First-principles data

* 3C-SiC (space group F-43m) doped with 1.5×10²¹ cm⁻³ Bi occupying 3.12% of the Si sites, periodic dopants in charge state q = 0, undoped lattice parameters from r2SCAN, w/o SOC: r2SCAN (remark: the same calculation in HSE06 missed its lab check) calculated Δ(EC − EV) of the pristine host with the same density n of jellium-compensated electrons -0.013 eV, optical effective mass m*_opt of the dopant-free host with as many extra electrons and a uniform neutralizing background 0.371 m_e, bare plasma energy of the jellium-doped host at the same electron density 2.37 eV
* O-vacancy defect in an electrode/orthorhombic Hf0.5Zr0.5O2/electrode sandwich (both electrodes TiN(111), extra O: 5.6 atoms nm⁻²), in o-Hf0.5Zr0.5O2, 6.2 Å from the electrode surface plane at interface 2, 2 Hf + 1 Zr site coordination, areal density 6.3×10¹³ cm⁻²: r2SCAN (remark: one site in one model; not checked against measurements) E_f at the electrode's EF (O2 molecule reference) 6.63 eV, O scavenging energy, site to electrode interstitial (negative if favorable) 7.76 eV, oxygen scavenging energy of this site, with the O filling an existing N vacancy of the electrode (negative = favorable) 1.69 eV, interface segregation energy of O from this site, nearer interface (negative if favourable) 2.80 eV
* wurtzite GaN doped with 8.33% B on the cation sites, (0001) layer under equibiaxial strain of 0%, one Ga44B4N48 special quasi-random cell, domain-wall-free polarity inversion through the h-BN-like layered structure: LDA ½ΔP on switching, c-axis component 140.8 μC cm⁻²
* 4H-SiC with SiO2 films on its polar faces, O atom (bonded to 1 C at 1.39 Å and 1 Si at 1.64 Å with an angle of 104°; bonded to the added C; 2.0 Å into the amorphous SiO2 from the interface at the C face (000-1) of 4H-SiC) at interstitial C (charge -1; spin moment 1 μB; 1.8 Å into the amorphous SiO2 from the interface at the C face (000-1) of 4H-SiC) in a stack: PBEsol ΔSCF on HSE06 geometries (remark: atoms' shifts narrowly missed their lab check; one small model of the interface; the mean of any spin-split line) EB(O 1s, with defect) − EB(O 1s, same atom without defect) -0.60 eV
* an extra Al atom in amorphous LaAlO3, charge +3, mean over cells: DD-PBE0 on r2SCAN geometries (remark: not checked against measurements; a learned potential made the glass; a lower path may be missing) migration barrier over 10 Å from the lowest-energy site 3.71 eV
* Ir in Fm-3m, A step (close-packed, with a square microfacet) on the (111) surface, unreconstructed, one layer high, from the vicinal (112) surface with terraces 6.3 Å wide: RPBE on rescaled PBEsol geometries (remark: such dipoles came out smaller than the few measured ones) step-induced dipole moment μ per edge repeat (μ > 0 lowers the work function) 0.114 D
* isolated neutral N–Sn atom pair, lowest state found, head-on (180° c.m. scattering), c.m. energies: scalar-relativistic PBE0 (remark: not checked against measurements) distance of closest approach at 1000 eV 0.4484 angstrom, distance of closest approach at 3000 eV 0.2871 angstrom
* gas-phase conversion of WOF4 to WO(SiH3)F3 via silylation by Si2H6 with release of SiH3F: r2SCAN-D4//ωB97X-D3(BJ) (remark: not checked against measurements) molar reaction enthalpy ΔrH at T = 298 K 17.0 kJ mol⁻¹
* TiCl3* ⟶ TiCl2* + Cl* at the Al-terminated (110) facet of γ-phase TiAl: rev-vdW-DF2 dTS(Ti-Cl), breaking bond 3.30 angstrom, TS imaginary mode frequency with a frozen slab (absolute value) 69 cm^-1, net Bader charge of the adsorbate at the transition state -1.33 e, E_ZPE(TS) − E_ZPE(IS) -0.01 eV
* Br-substituted, OH-terminated amorphous Al2O3 (rearranged, 0.9 OH nm⁻² replaced), reaction OH(surface) + 1/2 Br2(g) → Br(surface) + 1/2 O2(g) + 1/2 H2(g), 1.11 nm² slab cell: RPBE//r2SCAN+rVV10 (remark: not checked against measurements; one patch of a glass that a learned potential made) mean differential reaction energy over the range from zero to this coverage 1.63 eV
* amorphous SiO2 with 4.1 OH per nm², reaction OH* + MeSO3H → O3SMe* + H2O (surface group's replacement), 1.45 nm² cell: transition-state theory on RPBE//r2SCAN+rVV10 (remark: not checked against measurements; one patch of a glass that a learned potential made) log10 k_ads→TS (k in s⁻¹) at 400 °C 2.2
* S substituting for Si at the coincidence interface of tetragonal MoSi2(110) with two sheets of graphene, area per solute 0.71 nm², commensurate at 4:13 surface cells, twist angle of 13.9°, in-plane strains of 2.1% and 1.8% in the graphene: r2SCAN+rVV10 (remark: the same calculation in r2SCAN missed its lab check; an idealized interface, with no sites tried inside the graphene) Rice-Wang change in work of separation per solute atom, solute on the MoSi2 fracture surface (negative if embrittling) -0.69 eV, solute-induced change in the work of separation per unit area, with the solute left on the MoSi2 fracture surface -0.16 J m-2
* Zn on Cu(111) in pseudomorphic registry: r2SCAN+rVV10 (remark: this method missed its lab check on wetting) ΔEf (ML 1) per atom vs. unstrained bulk metal, negative for wetting -0.38 eV, ΔE per atom for adding monolayer 2 from unstrained bulk metal -0.08 eV, ΔE per atom for adding monolayer 3 from unstrained bulk metal 0.04 eV, Δγ = (EML/sub − E_sub − N E_bulk)/A -1.11 J m-2, cohesive energy per atom of the first monolayer on the substrate, including film–substrate bonding, vs. free atoms (positive = bound) 2.07 eV, energy per film atom to move the first monolayer from on top of the substrate to just below its top layer 0.32 eV
* hydrogenated amorphous carbon (a-C:H) with 36% H (modelled as C96H54), reaction C=C + HF → C(F)-CH of one molecule with one C=C bond, at one 1.35 Å bond picked as typical, with the attacked C bonded to 3 C, and the double bond's other C to 1 H and 2 C at angles of 120° and 124° to the bond: transition-state theory on r2SCAN+rVV10 (remark: not checked against measurements; the glass is a bond-switching model; may be several orders of magnitude too high; no tunnelling or back reaction) lg k at 25 °C (rate constant k in s⁻¹, reactant molecule already beside the bond) -22.9, log₁₀ k_eff (effective rate per bond in s⁻¹, equilibrium with 1 bar gas, 25 °C) -23.1
* AlCl adsorbed on Ru(0001): r2SCAN+rVV10//rev-vdW-DF2 (remark: the same calculation in rev-vdW-DF2 missed its lab check) ΔE_ads (negative for stable adsorption) -3.57 eV, reaction energy of formation from solid aluminum, gaseous HCl and gaseous H2 -2.80 eV
* the reaction HI* + Cl* → HCl* + I* on Rh(111): harmonic transition-state theory on r2SCAN+rVV10//rev-vdW-DF2 (remark: the same calculation in rev-vdW-DF2 missed its lab check on barriers; the slab's lower magnetic state isn't used) common logarithm of the rate constant of the forward reaction in s⁻¹ per site, at 200 °C and unit coverages 12.4, common logarithm of the rate constant of the forward reaction in s⁻¹ per site, at 300 °C and unit coverages 12.4, common logarithm of the rate constant of the forward reaction in s⁻¹ per site, at 400 °C and unit coverages 12.3, log10 of the reverse rate constant in s⁻¹ at 300 °C, per site at unit coverages 7.2
* rutile germanium oxide in No. 136, arsenic-for-germanium substitution (AsGe), direction-averaged, defect charge +1, carrier-phonon scattering not included: HSE06 (partly with r2SCAN force constants) + T-matrix and Boltzmann transport (remark: the same calculation in r2SCAN missed its lab check on dopants that give free carriers; the defect's scattering is probably a little low; the change in the bonds probably reaches beyond the atoms calculated) critical defect density nc for a 10% loss of lattice thermal conductivity (LTC) at 300 K 3.2e+20 cm⁻³
* amorphous InGaZnO4 with a low mass density of 4.75 g cm⁻³, O atom (bonded to 2 In and 1 Ga; 4.00 Å from the defect) at an O vacancy (charge 0; the missing O was bonded to 1 In and 2 Ga; nearest metals Ga at 1.5 Å, In at 1.9 Å, Ga at 2.7 Å, Zn at 3.2 Å and Zn at 3.3 Å): LAK on r2SCAN geometries (remark: such values missed their lab check; a learned potential made the glass) NQCC C_Q for ¹⁷O 4.04 MHz
* interstitial O in non-crystalline Ga-Zn oxide of metal ratio Ga:Zn = 1:2, site geometry at q = 0: peroxide, O(1)–Ga 1.89 Å, O(1)–Zn 2.03 Å, O(2)–Zn 2.05, 2.23, 2.24 Å: HSE06 (relaxed in HSE06) (remark: a learned potential made the glass; not checked against measurements, and a related check on crystals missed; one site in one model) effective Hubbard correlation energy U of the defect -0.26 eV
* wurtzite Al0.75Sc0.25N with Ga on 25% of the cation sites, stress-free, one quasi-random Al24Sc12Ga12N48 cell, single domain: HSE06 (remark: not checked against measurements) e33 piezoelectric coefficient 1.91 C/m², e31 piezoelectric coefficient -0.64 C/m², e15 piezoelectric coefficient -0.27 C/m², e31,f -1.54 C/m²
* Li2AgSn in No. 216: PBEsol + Boltzmann transport with electron-phonon scattering (remark: the same calculation in r2SCAN missed its lab check on Hall coefficients for a constant mean free path) ordinary low-field Hall coefficient RH at 295 K (negative for electrons) 2.42 ×10⁻¹⁰ m³/C, μ_Hall (T = 295 K, e-ph scattering only) 29 cm²/Vs
* LiNi2Si in Fm-3m, averaged over orientations, single crystal with fully diffuse surfaces: r2SCAN + a Boltzmann size-effect model (remark: not checked against measurements; its bulk resistivity comes from a calculation that missed its lab check) film resistivity ρ at t = 5 nm, T = 295 K 13.0 micro-ohm cm, film resistivity ρ at t = 10 nm, T = 295 K 9.89 micro-ohm cm, film resistivity ρ at t = 20 nm, T = 295 K 8.12 micro-ohm cm, film resistivity ρ at t = 50 nm, T = 295 K 6.99 micro-ohm cm
* gas-phase dissociation AlCpCl → AlCp + Cl: r2SCAN-D4//ωB97X-D3(BJ) (remark: not checked against measurements) BDE(0 K) 3.07 eV
* breakdown of adsorbed Al(CH3CH(CH2)CH3)2F into surface-bound Al(CH3CH(CH2)CH3)F and CH3CH(CH2)CH3 fragments on the aluminum-terminated (110) face of Al3Ti: rev-vdW-DF2 dTS(Al-C), breaking bond 2.31 angstrom, TS imaginary mode frequency with a frozen slab (absolute value) 17 cm^-1, net Bader charge of the adsorbate at the transition state -1.04 e, E_ZPE(TS) − E_ZPE(IS) 0.00 eV